DFT results

crystal & space group & system & method & remark & energy relative to the Cm order [meV/atom] \\
\hline
LaSrO4 & No. 12 & C2/m atomic arrangement with 64% mixed pairs & HSE06 hybrid DFT & doubtful: it includes the strain energy of another functional's geometry & -10.39 \\